First-principles data

When Ag<sub>2</sub>Bi<sub>2</sub>O<sub>2</sub>SeS [P4mm] is calculated with r2SCAN, the calculated direct gap E<sub>g</sub>,dir with spin-orbit coupling included is 0.76 eV.
When RbTlCdO<sub>2</sub> [C2/m] is calculated with r²SCAN+rVV10, the calculated direct gap E<sub>g</sub>,dir with spin-orbit coupling included is 1.61 eV.
We ran r2SCAN on Ti2Ni2AlBi [I-42d] and found that its calculated direct gap E<sub>g</sub>,dir with spin-orbit coupling included is 0.59 eV.
When BaThI6 [Cc] is calculated with r²SCAN+rVV10, the calculated direct gap E<sub>g</sub>,dir with spin-orbit coupling included is 3.07 eV.
When Cs<sub>2</sub>TaSeCl<sub>5</sub> [I4mm] is calculated with r²SCAN+rVV10, the calculated direct gap E<sub>g</sub>,dir with spin-orbit coupling included is 2.11 eV.
When ThHfN<sub>2</sub>Te [P2<sub>1</sub>/m] is calculated with r2SCAN, the calculated direct gap E<sub>g</sub>,dir with spin-orbit coupling included is 1.90 eV.
When C<sub>9</sub>H<sub>21</sub>CuIN<sub>3</sub> [P-1] is calculated with r²SCAN+rVV10, the calculated direct gap E<sub>g</sub>,dir with spin-orbit coupling included is 3.04 eV.
When MgHfF<sub>6</sub> [R-3] is calculated with r2SCAN, the calculated direct gap E<sub>g</sub>,dir with spin-orbit coupling included is 8.47 eV.
When gruzdevite (Cu<sub>6</sub>Hg<sub>3</sub>Sb<sub>4</sub>S<sub>12</sub>) is calculated with r2SCAN, the calculated direct gap E<sub>g</sub>,dir with spin-orbit coupling included is 0.40 eV.
We ran r²SCAN+rVV10 on monoclinic RbK5I6 [C2/m] and found that its calculated direct gap E<sub>g</sub>,dir with spin-orbit coupling included is 4.23 eV.
We ran r²SCAN+rVV10 on Cs<sub>3</sub>Na<sub>3</sub>PbBr<sub>8</sub> [R-3m] and found that its calculated direct gap E<sub>g</sub>,dir with spin-orbit coupling included is 3.66 eV.
We ran r2SCAN on K<sub>2</sub>HgTiO<sub>4</sub> [C2] and found that its calculated direct gap E<sub>g</sub>,dir with spin-orbit coupling included is 3.51 eV.
When Cs<sub>4</sub>AuH<sub>2</sub>Cl [P2/m] is calculated with r²SCAN+rVV10, the calculated direct gap E<sub>g</sub>,dir with spin-orbit coupling included is 2.35 eV.
When AcPaS<sub>4</sub> [P4/mmm] is calculated with r²SCAN+rVV10, the calculated direct gap E<sub>g</sub>,dir with spin-orbit coupling included is 0.60 eV.
We ran r²SCAN+rVV10 on SrAg<sub>2</sub>SnSe<sub>3</sub>S [P1] and found that its calculated direct gap E<sub>g</sub>,dir with spin-orbit coupling included is 0.66 eV.
We ran r2SCAN on CaYAuSe<sub>3</sub> [Cmcm] and found that its calculated direct gap E<sub>g</sub>,dir with spin-orbit coupling included is 1.44 eV.
When CsNaAg2I4 [I222] is calculated with r²SCAN+rVV10, the calculated direct gap E<sub>g</sub>,dir with spin-orbit coupling included is 3.12 eV.
When SrTeSe<sub>2</sub> [Pmn2<sub>1</sub>] is calculated with r²SCAN+rVV10, the calculated direct gap E<sub>g</sub>,dir with spin-orbit coupling included is 1.17 eV.
When CuSbOS [Pbcm] is calculated with r2SCAN, the calculated direct gap E<sub>g</sub>,dir with spin-orbit coupling included is 0.87 eV.
We ran r2SCAN on Mg<sub>2</sub>ScTaO<sub>6</sub> [R3] and found that its calculated direct gap E<sub>g</sub>,dir with spin-orbit coupling included is 4.96 eV.
When Ag<sub>4</sub>IBr<sub>2</sub>Cl [I-42m] is calculated with r²SCAN+rVV10, the calculated direct gap E<sub>g</sub>,dir with spin-orbit coupling included is 1.43 eV.
We ran r²SCAN+rVV10 on BaB2Te2S6 [P-1] and found that its calculated direct gap E<sub>g</sub>,dir with spin-orbit coupling included is 0.92 eV.
When K<sub>3</sub>Au<sub>3</sub>Bi<sub>2</sub> [R-3m] is calculated with r²SCAN+rVV10, the calculated direct gap E<sub>g</sub>,dir with spin-orbit coupling included is 0.52 eV.
When CsPbHgCl<sub>5</sub> [C2/c] is calculated with r²SCAN+rVV10, the calculated direct gap E<sub>g</sub>,dir with spin-orbit coupling included is 2.52 eV.
We ran r²SCAN+rVV10 on YAgSnCl<sub>6</sub> [P-31c] and found that its calculated direct gap E<sub>g</sub>,dir with spin-orbit coupling included is 3.09 eV.
When Li4PbTiO6 [C2] is calculated with r2SCAN, the calculated direct gap E<sub>g</sub>,dir with spin-orbit coupling included is 2.92 eV.
When BiGaV2O8 [P-3m1] is calculated with r2SCAN, the calculated direct gap E<sub>g</sub>,dir with spin-orbit coupling included is 2.65 eV.
When Na<sub>2</sub>SrSn<sub>3</sub>O<sub>8</sub> [R3m] is calculated with r2SCAN, the calculated direct gap E<sub>g</sub>,dir with spin-orbit coupling included is 2.56 eV.
When RbInSnAs2 [C2/m] is calculated with r²SCAN+rVV10, the calculated direct gap E<sub>g</sub>,dir with spin-orbit coupling included is 0.44 eV.
When Tl<sub>2</sub>Y<sub>2</sub>TiS<sub>6</sub> [C2/m] is calculated with r²SCAN+rVV10, the calculated direct gap E<sub>g</sub>,dir with spin-orbit coupling included is 1.03 eV.
We ran r²SCAN+rVV10 on TlInHfBr<sub>6</sub> [P-31c] and found that its calculated direct gap E<sub>g</sub>,dir with spin-orbit coupling included is 2.57 eV.
We ran r²SCAN+rVV10 on Cs2TiI4F2 [C2/m] and found that its calculated direct gap E<sub>g</sub>,dir with spin-orbit coupling included is 0.99 eV.